First-principles data

compound  symmetry  method  remark  result
Tb<sub>2</sub>Hf<sub>2</sub>O<sub>5</sub>S<sub>2</sub>  I4/mmm  HSE06  4f levels left out  theoretical VBM–CBM gap 3.5 eV
KNaBeI<sub>4</sub>  P2<sub>1</sub>/m  r2SCAN+rVV10  -  theoretical VBM–CBM gap 4.4 eV
BiAuSnTe3  P21/m  r2SCAN+rVV10  -  mean net atomic charge of Bi from Bader analysis 0.79 e; mean net atomic charge of Au from Bader analysis -0.29 e; mean net atomic charge of Sn from Bader analysis 0.75 e; mean net atomic charge of Te from Bader analysis -0.42 e
Cu(IO<sub>3</sub>)<sub>2</sub>·2H<sub>2</sub>O  P2<sub>1</sub>/c  r2SCAN+rVV10  -  occupation n_2p per O atom 5.0; O 2p-band center vs. VBM (occupied states) -3.44 eV
Mg<sub>2</sub>Ta<sub>2</sub>Ir<sub>3</sub>  R-3m  r²SCAN  -  principal component of the electric field gradient at the magnesium site -1.33 ×10²¹ V/m²; EFG asymmetry parameter η at the Mg site 0.00; unsigned quadrupole coupling constant (QCC) of Mg 6.40 MHz; highest Mg NQR frequency 1.92 MHz; principal component of the electric field gradient at the tantalum site 26.5 ×10²¹ V/m²; EFG asymmetry parameter η at the Ta site 0.00
Sr<sub>6</sub>NiZn  Amm2  r²SCAN  -  magnetic moment 0.0 μ_B/atom
Ba<sub>3</sub>AgSn  P2<sub>1</sub>/m  r²SCAN  -  DOS at the Fermi level (SOC included) 0.43 per eV per atom
NaCuPuTeSe<sub>2</sub>  P2<sub>1</sub>/m  r2SCAN+rVV10  -  E<sub>f</sub> -1.1 eV/atom
ZnBeS<sub>2</sub>  Pna2<sub>1</sub>  r²SCAN  -  C44 42.4 GPa; C55 41.1 GPa; C66 49.7 GPa
Y<sub>2</sub>PdCu<sub>3</sub>  Pmm2  r²SCAN  -  Y 4d partial density of states at the Fermi level per eV per Y atom 0.96; Pd 4d partial density of states at the Fermi level per eV per Pd atom 0.14; Cu 3d partial density of states at the Fermi level per eV per Cu atom 0.082
Cs2NiO2  I4/mmm  r2SCAN+U+rVV10  -  unsigned quadrupole coupling constant (QCC) of Ni 0.976 MHz; highest Ni NQR frequency 0.488 MHz; principal component of the electric field gradient at the oxygen site -0.32 ×10²¹ V/m²; EFG asymmetry parameter η at the O site 0.04; unsigned quadrupole coupling constant (QCC) of O 0.200 MHz; highest O NQR frequency 0.060 MHz
TiMnPt2Ga2  P-3m1  r²SCAN  -  CIELAB lightness L* 76; color coordinate a* 2; b* 5; chroma C* 5
Ca<sub>4</sub>Ga<sub>2</sub>Sn<sub>5</sub>  P2/m  r²SCAN  -  NN Ga–Ga separation 2.39 angstrom; minimum gallium–tin bond distance d<sub>min</sub> 2.65 angstrom; NN Sn–Sn separation 2.88 angstrom; minimum calcium–gallium bond distance d<sub>min</sub> 3.33 angstrom; minimum calcium–tin bond distance d<sub>min</sub> 3.33 angstrom
ZrCrB<sub>4</sub>  Cmmm  r²SCAN  -  mean Bader basin volume V<sub>Bader</sub> of Zr 11.7 Å3; mean Bader basin volume V<sub>Bader</sub> of Cr 8.8 Å3; mean Bader basin volume V<sub>Bader</sub> of B 8.4 Å3
Ba<sub>2</sub>SrWO<sub>6</sub>  R-3  r²SCAN  -  ρ 6.73 g/cm³
Ru₂TbGe₂  #139  r²SCAN  -  ε″ (interband, 0.5 eV) 31; ε″ (interband, 0.75 eV) 34; ε″ (interband, 1 eV) 18; ε″ (interband, 1.25 eV) 13; ε″ (interband, 1.5 eV) 10; ε″ (interband, 2 eV) 16